BaAg2VSe2S2 in C2 by mBEEF -> magnetic moment per atom 0.13 μB per atom
Fe4Pd4Ni in I4/mmm by SOGGA -> magnetic moment per atom 1.51 μB per atom
NiCu3(11-20) surface in P-6m2, 6.2 Å film by PBEsol -> magnetic moment per atom 0.06 μB per atom
NaCl-type neptunium nitride(001) surface, 14.4 Å film by r²SCAN -> magnetic moment per atom 1.65 μB per atom
WFePt2 in P4/mmm by HSEsol -> magnetic moment per atom 0.89 μB per atom
MnCo4Ni8 in C2/m by PBEsol -> magnetic moment per atom 1.11 μB per atom
Mn5FeCo6 in Cmmm, (010) surface, 17.9 Å film by PBEsol -> magnetic moment per atom 2.07 μB per atom
CoPt5Ni6(001) surface in Immm, 5.6 Å film by r²SCAN -> magnetic moment per atom 0.81 μB per atom
LaTaGe, film, in (100) orientation,, about 8 Å thick (on the ordered crystal's own axes), with Ce for the outermost La by PBEsol -> magnetic moment per atom 0.20 μB per atom
Ti2Co in I4/mmm by HSE06 -> magnetic moment per atom 0.16 μB per atom
ZrMnPt2(100) surface in I4/mmm, 10.0 Å film by PBEsol -> magnetic moment per atom 0.86 μB per atom
Rh2Ni3 in R-3m by PBEsol -> magnetic moment per atom 0.63 μB per atom
HoRu2Si2(100) surface in I4/mmm, 4.1 Å film by PBEsol -> magnetic moment per atom 0.74 μB per atom
Pt4Ni3Ga(100) surface in I4/mmm, 5.8 Å film by PBEsol -> magnetic moment per atom 0.29 μB per atom
ThCr2Si2-type LaCo2P2(101) surface, 7.1 Å film by PBEsol -> magnetic moment per atom 0.00 μB per atom
HfFeGe in I4/mmm by r²SCAN -> magnetic moment per atom 0.86 μB per atom
gadolinium phosphide(110) surface in Fm-3m, 10.0 Å film by LDA (VWN) -> magnetic moment per atom 3.49 μB per atom
Co3Al in Fm-3m, (110) surface, 7.9 Å film by HSE06 (remark: doubtful: the cells may be in different spin or electronic states, so their differences needn't come from the stated change) -> magnetic moment per atom 1.25 μB per atom
Fe2Co3Ga in P2/m by PBEsol -> magnetic moment per atom 1.59 μB per atom
SmNi2B2C in I4/mmm, (100) surface, 7.2 Å film by PBEsol -> magnetic moment per atom 0.95 μB per atom
HoPtSi(100) surface in Pnma, 3.5 Å film by PBEsol -> magnetic moment per atom 1.18 μB per atom
MnTe2 in P-3m1, sheet, 2 layers by LDA (VWN) -> magnetic moment per atom 0.94 μB per atom
TlCrOsO6(11-20) surface in P312, 7.6 Å film by HISS -> magnetic moment per atom 0.11 μB per atom
Hf2MoTi2S5Se5 in Cm by r²SCAN+rVV10 -> magnetic moment per atom 0.12 μB per atom
AlB2-type terbium diboride by OFR2 -> magnetic moment per atom 2.05 μB per atom
Mn6Al2GaB6 in C2/m by r²SCAN (remark: doubtful: the cells may be in different spin or electronic states, so their differences needn't come from the stated change) -> magnetic moment per atom 0.19 μB per atom
VSnS2Se2 in Pm, sheet, 1 layer by rev-vdW-DF2 -> magnetic moment per atom 0.12 μB per atom
NpSe3 in P2_1/m, two-dimensional crystal, 2 layers by PBEsol+D4 -> magnetic moment per atom 0.75 μB per atom
Rb2Co2NiS4(110) surface in Fmmm, 7.3 Å film by HSE06 -> magnetic moment per atom 0.37 μB per atom
LiMnF4(001) surface in P2_1/c, 13.1 Å film by r²SCAN+rVV10 -> magnetic moment per atom 0.67 μB per atom
YMn2Ga4(101) surface in I4/mmm, 12.1 Å film by PBEsol -> magnetic moment per atom 0.65 μB per atom
V3Ru2Fe2, film, in (0001) orientation,, about 12 Å thick (on the ordered crystal's own axes) by PBEsol (remark: doubtful) -> magnetic moment per atom 0.31 μB per atom